Calculations on neutral H at an interstitial site in CrCo4 in C2/m (30-atom host supercell) with GGA-PBEsol (remark: doubtful: it relaxed to a cell whose proportions differ from the given one's by over 8%) yield a DOS within ~0.4 eV of EF of 1.392 states/eV per atom, a spin polarization P close to the Fermi level of -18.20 %, a total spin magnetic moment of the cell of 19.85 μ_B and a maximum local spin moment of 1.098 μ_B.
With LDA, we obtain for Sb substituting for Ge in In2SnGeTe4 in P2/m (1 in 4) a DOS within ~0.4 eV of EF of 0.402 states/eV per atom.